Simulation summary

| formula | space group | case | functional | result |
|---|---|---|---|---|
| monoclinic WMo3S2Se6 | Cm, no. 8 | ε_biax = -3% in the (100) plane | PBE+D3(BJ) | mean atomic volume 18.3 Å^3/atom |
| Li7BiO6 | R3 | - | PBEsol | bulk modulus K 83 GPa |
| As2Se3 | - | ultrathin sheet, uniaxially strained in-plane by +1.2%, normal to a shortest lattice vector | r2SCAN | ionization energy 5.36 eV |
| CoPt2Ni3Si6 | P4mm | - | PW91 | mean density of states in a window of roughly ±0.4 eV centred on EF 0.275 states/eV per atom |
| monoclinic Cu3Zn2Al5 | Cm, no. 8 | under uniaxial strain of +1.2% in the [001] direction | PBEsol | mean density of states in a window of roughly ±0.2 eV centred on EF 0.284 states/eV per atom; strain energy per atom 0.284 meV atom⁻¹; applied uniaxial stress (σ > 0 for tension) 0.542 GPa |
| rhombohedral ordered GaP0.5Sb0.5 | R3m, no. 160 | - | PBE | ρ_calc 4.795 g/cc; mean nearest-neighbour distance 2.465 Å; unit-cell parameter a 4.146 Å; c-axis lattice parameter 20.39 Å; average nearest-neighbor distance at the 4-coordinate P site 2.468 Å |
| orthorhombic BaCaOS | Cmcm, no. 63 | - | PBEsol | mean atomic volume 22.6 Å^3/atom |
| hexagonal Ti6CoCu | P-6m2, no. 187 | - | MACE-MPA-0 (machine-learned potential) | enthalpy of formation -0.03 eV/atom |